DFT results

compound	space group	case	method	result
MgAu6In	P-6m2	neutral In interstitial, 24-atom cell	r2SCAN-L	N(E) within ~0.4 eV of E_F 0.257 states/eV per atom
Ca3Cu4	R-3	Ag substituting for Cu (site 1 of 3), 1 in 16	HSEsol	N(E) within ~0.4 eV of E_F 0.379 states/eV per atom
LaAuBi2	P4/nmm	Ni substituting for Au, 1 in 8	HSE06	N(E) within ~0.4 eV of E_F 0.332 states/eV per atom
GeSSe	Pccm	-	LDA	calculated E_gap 0.95 eV
Sc₂FeC₂	C2/m	Ni at the Fe position, 1 out of 6	PBEsol	unit-cell edge length a 10.15 Å; b-axis lattice constant 4.603 Å; c-axis lattice parameter 6.229 Å; avg. dopant–NN distance (3 neighbors) 1.907 Å; volumetric strain based on volume per atom 0.269 %
Au₄Sn₃	I4̄3d	Sb at the Sn position, 1 out of 12	PBEsol	N(E) within ~0.4 eV of E_F 0.362 states/eV per atom
MoPt₃	I4/mmm	neutral Pt vacancy defect (site 2 of 2), 36-atom supercell	r²SCAN	mean outward relaxation of the nearest neighbours around the defect -0.058 Å; largest displacement magnitude among host-lattice atoms 0.089 Å
Ti₄Al₅	I4/mmm	(110) face, 6.1 Å thin film	HISS	N(E) within ~0.2 eV of E_F 0.853 states/eV per atom